r²SCAN gives copper monofluorophosphate (P$\bar{1}$) an average net Bader charge per Cu atom of 1.33 e, an average net Bader charge per P atom of 3.90 e, an average net Bader charge per O atom of -1.47 e and an average net Bader charge per F atom of -0.83 e.
r2SCAN+rVV10 gives UAg$_2$Ba$_2$S$_5$ (C2/m) an enthalpy of formation of -1.63 eV per atom.
r²SCAN predicts that RuSr$_2$N$_2$ (I4/mmm) (remark: metallic, and in good metals electrons carry most of the heat) has a Pugh's ratio B/G of 1.88, a v$_l$ of 4.88 km s⁻¹, a transverse sound velocity of 2.72 km s⁻¹, a Debye velocity of 3.03 km s⁻¹, a Debye temperature θ$_D$ of 337 K and a minimum lattice thermal conductivity κ$_{min}$ of 0.80 W m⁻¹ K⁻¹.
r²SCAN predicts that Ag$_3$Ge$_5$P$_6$ (I$\bar{4}$3m) has a K$_0$ of 73 GPa.
r²SCAN predicts that Al$_8$NiY$_2$ (P4/mmm) has a K$_0$ of 91 GPa.
r2SCAN+rVV10 predicts that TlCs$_2$Sb (P2$_1$/m) has an electron effective mass m$_e$* along the b direction of 0.67 m₀, an electron effective mass along a direction 15° from [101] of 0.93 m₀ and an electron effective mass along a direction 6° from [10$\bar{1}$] of 1.5 m₀.
r2SCAN+rVV10 gives CaRbPS$_4$ (P2$_1$/m) a m*$_{DOS}$ (electrons) of 0.87 m₀, a 300 K effective density of conduction-band states N$_C$ of 2e+19 cm⁻³, an energy difference between the first and second conduction bands of 0.21 eV, an effective mass (holes) of 1.6 m₀, a hole density-of-states effective mass of 4.0 m₀ and a valence-band effective DOS at 300 K of 2e+20 cm⁻³.
HSE gives NpB$_3$H$_{12}$ (Fm$\bar{3}$c) a theoretical smallest valence-to-conduction band separation at the same k-point of 3.47 eV.
r2SCAN+rVV10 predicts that Pu$_2$AgNa$_3$Se$_6$ (C2/m) has a cell volume per atom of 24.9 Å^3/atom.
r²SCAN gives GaZn$_4$Ag$_3$Ba$_2$ (P$\bar{4}$m2) a spectral extent of optical hyperbolicity of 0.00 eV and an average interband dielectric loss factor ε″ over the 800–2500 nm band of 47.
r²SCAN gives Zn$_7$Cu$_5$Zr (Imm2) a C44 of 31.5 GPa, a C55 of 42.2 GPa and a C66 of 48.3 GPa.
r²SCAN predicts that Ta3W (Immm) has a Ta 5d orbital occupancy per atom of 4.0, a DOS-weighted average of E − E$_F$ over occupied Ta 5d states of -1.95 eV, a W 5d orbital occupancy per atom of 5.0 and a DOS-weighted average of E − E$_F$ over occupied W 5d states of -2.00 eV.
r²SCAN gives CuAu4Sn (Pmmm) a Cu 3d orbital occupancy per atom of 9.8, a DOS-weighted average of E − E$_F$ over occupied Cu 3d states of -2.40 eV, an Au 5d orbital occupancy per atom of 9.7, a DOS-weighted average of E − E$_F$ over occupied Au 5d states of -4.45 eV, a Sn 5s orbital occupancy per atom of 1.7 and a DOS-weighted average of E − E$_F$ over occupied Sn 5s states of -6.77 eV.
r²SCAN predicts that Al$_3$IrSc$_3$Ge$_2$ (P$\bar{6}$2m) has a NN Ir–Al separation of 2.57 Å, a NN Al–Ge separation of 2.61 Å and a NN Sc–Ir separation of 2.76 Å.
HSE gives HfMg$_2$O$_4$ (C2/m) a theoretical energy gap of 5.49 eV.
r2SCAN+rVV10 gives Y6GeAs2Te3 (C2/m) a mean Bader atomic volume of yttrium of 16.4 Å^3, a mean Bader atomic volume of germanium of 35.2 Å^3, a mean Bader atomic volume of arsenic of 34.3 Å^3 and a mean Bader atomic volume of tellurium of 40.1 Å^3.
r2SCAN+U+rVV10 shifted to the HSE06 gap gives Co(H2PO2)Cl·H2O (Pbca) a refractive index n along [100] at λ = 589 nm of 1.74, an index of refraction along b at a wavelength of 589 nm of 1.68 and a RI at 589 nm (along c) of 1.70.
r²SCAN gives IrNi$_3$ (I4/mmm) a C11 of 324 GPa, a C12 of 204 GPa, a C13 of 195 GPa, a C33 of 349 GPa, a C44 of 149 GPa and a C66 of 160 GPa.
r²SCAN predicts that SnZnCa$_2$ (Amm2) has a cell volume per atom of 28.6 Å^3/atom.
r²SCAN predicts that PtPd$_3$ (I4/mmm) has a Curie temperature (Tc) of 437 K, a molecular-field ordering temperature of 540 K, a Curie–Weiss θ of 539 K and a magnon bandwidth W of 1010 meV.
r²SCAN predicts that Ti2Al3 (P4/m) has a plasma frequency ω$_p$ of 3.30 eV, a √⟨v_F²⟩ of 3.32 ×10⁵ m/s, a resistivity–mean free path product (ρλ) of 16.0 ×10⁻¹⁶ Ω m², a lowest plasma frequency ω$_p$ of 3.06 eV, a maximum Drude plasma frequency of 3.42 eV and a ρ$_{0λ}$ along the best axis of 15.7 ×10⁻¹⁶ Ω m².
r2SCAN+rVV10 shifted to the HSE06 gap predicts that CsErTa6Cl18 (P-31c) has a refractive index extrapolated to infinite wavelength of 2.40, a clamped-ion dielectric permittivity ε(∞) of 5.74, a n(589 nm) of 2.53, a double refraction at long wavelengths of 0.023, a birefringence (λ = 589 nm) of 0.945 and a photon energy at which the direct absorption coefficient reaches 1 μm⁻¹ of 1.85 eV.
r²SCAN predicts that InPt$_2$Tb (P6$_3$/mmc) has an ε$_2$^inter(0.5 eV) of 91, an ε$_2$^inter(0.75 eV) of 50, an ε$_2$^inter(1 eV) of 28, an ε$_2$^inter(1.25 eV) of 23, an ε$_2$^inter(1.5 eV) of 17 and an ε$_2$^inter(2 eV) of 13.
r2SCAN+rVV10 predicts that zinc bromide (I4$_1$/acd) has an energy above the convex hull of 0.0 meV per atom, a cohesive energy (E$_{coh}$) of 2.56 eV per atom and a volumetric mass density of 4.36 g/cm^3. In the lab, it shows a cohesive energy of 162.6 kcal/mol and a density of 4.22 g/cm³.